Crystal	Space group	Case	Theory	Remark	Result
m-hafnium oxide	-	pair made of a vacancy on the Hf sublattice and W substituting for Hf, total magnetization (μB): 1 for q = -1, 0 for q = -2	DD-r²SCAN	one charge is never the lowest (negative U); such values missed their lab check	ΔE_rel at q = -1, initial geometry q = -2 1.53 eV; Huang–Rhys factor S for relaxation in charge state -1 from the geometry of charge state -2 45; energy of the effective phonon mode at charge -1, 1D configuration coordinate for the -1/-2 transition 30 meV; ΔE_rel at q = -2, initial geometry q = -1 1.64 eV; Huang–Rhys factor S for relaxation in charge state -2 from the geometry of charge state -1 43; energy of the effective phonon mode at charge -2, 1D configuration coordinate for the -1/-2 transition 34 meV
α-cristobalite SiO₂(101) slab bearing 4.9 single silanols (≡Si-OH) per square nanometer of surface	-	band of the bend of CH bonded to two C and Ru (the 2nd highest in wavenumber of 5 such; one mode per cell) at the reacting site before the step O-Ru(C5H5)* + H2O → O-Ru(OH)* + CpH (earlier: RuCp2 binds at O-H and loses Cp as CpH), 1.6 nm² per periodic cell	PBEsol	such values missed their lab check in r2SCAN+rVV10	ν̃_harm 1213 1/cm
a-GaZnO (Ga:Zn = 1:1)	-	O atom (bonded to 2 Ga and 1 Zn; 3.56 Å from the defect) at interstitial H (charge +1; as a hydroxyl; nearest metals Zn at 2.2 Å, Ga at 2.3 Å, Zn at 2.4 Å, Zn at 2.6 Å and Ga at 2.6 Å)	r2SCAN	not checked against measurements; a learned potential made the glass; without the cell's charged background, about 0.2 eV higher per unit of positive charge; with the core hole its sign may differ	O 1s BE shift (initial state only) vs. mean O BE of the defect-free film 0.04 eV; defect-induced initial-state shift in the O 1s binding energy of the same atom 0.11 eV
(3OH + H₂O)/GaN(0001) with one adsorbate on each top-layer Ga	-	C atom (in C5HF6O2, which has no bond to the surface; bonded to O and 2 C; one of 2 alike) of reacted hexafluoroacetylacetone (enol) (split into C5HF6O2 (with no bond to the surface) and H (on O)), coverage 0.95 × 10¹⁴ cm⁻²	r²SCAN ΔSCF on r²SCAN+rVV10 geometries	not checked against measurements; the slab has an unscreened polarization field; the surface is metastable, as it has a lower form; other products may be lower	initial-state part of the C 1s shift (relative to C bonded to O and 2 C in gaseous Hhfac, a mean over 2 such atoms) -1.05 eV
second intermediate in the aqueous cleavage of the Si-Si bond of Si(OH)3-SiH2F (a cluster model of silicon) by HF	-	3 further explicit waters, etchant at 1 mol/L, associative path; at this point: with the bond broken and a new group on the center	B3LYP-D4/C-PCM	-	Si(central)–Si(leaving) bond length 4.225 angstrom; length of the new Si-F bond 1.612 angstrom; ∠(new bond, bond to LG) 139 degrees
gas-phase dissociative electron attachment e⁻ + Nb(O)Et3 → NbEt3 + O⁻	-	-	ωB97M-V//ωB97X-D3(BJ)	not checked against measurements	thermochemical threshold at 0 K 6.24 eV
cubic Al₈SbAs₇	F4̄3m	Cl substituting for As, ordered alloy, 24g, Al×4 at 2.47 Å on average	r2SCAN	-	Cl–Al nearest-neighbour bond length for charge +2 2.44 angstrom; off-center distance of the Cl dopant, charge state +2 0.29 angstrom; Cl–Al nearest-neighbour bond length for charge 0 2.36 angstrom; off-center distance of the Cl dopant, charge state 0 0.98 angstrom
pristine GaAs (110) facet	-	Co atom (bonded to 7 C, and to Ga of the surface) of intact adsorbed CoCp(CO)2, coverage 0.74 × 10¹⁴ cm⁻²	PBEsol ΔSCF on r²SCAN+rVV10 geometries	its lab check passed, but had no case like this; its calibration, in a metal, may not carry over; less sure, as electrons probably drifted into a level that the hole pulls down; less sure for a transition metal in a compound	Co 2p3/2 core-level binding energy (CLBE, from the surface's pre-adsorption vacuum level, aligned to one measured peak) 785.83 eV